{"compound": "MgHgSi2P4", "space_group": "I-4", "method": "r2SCAN", "lattice thermal conductivity in its best direction at 300 K by the Boltzmann equation in r2SCAN [W/(m K)]": 7.28}
{"compound": "monoclinic Cu2SiS3", "method": "r2SCAN", "lattice thermal conductivity in its best direction at 300 K by the Boltzmann equation in r2SCAN [W/(m K)]": 5.05}
{"compound": "AlInSeS2", "space_group": "Cc, #9", "system": "temperature: 300", "method": "r2SCAN", "lattice thermal conductivity in its best direction at 300 K by the Boltzmann equation in r2SCAN [W/(m K)]": 4.37, "mean lattice thermal conductivity with one isotope of each element at 300 K by the Boltzmann equation in r2SCAN [W/(m K)]": 3.34, "share of the heat-carrying phonons' scattering that is by four-phonon collisions at 300 K by the Boltzmann equation in r2SCAN [%]": 6.6, "free path beyond which half of the heat is carried at 300 K by the Boltzmann equation in r2SCAN [nm]": 110.6, "lattice thermal conductivity along a at 300 K by the Boltzmann equation in r2SCAN [W/(m K)]": 3.04, "lattice thermal conductivity along b at 300 K by the Boltzmann equation in r2SCAN [W/(m K)]": 3.16}
{"compound": "BiCa2F", "space_group": "P2_1/c, #14", "method": "r2SCAN", "lattice thermal conductivity in its best direction at 300 K by the Boltzmann equation in r2SCAN [W/(m K)]": 1.47}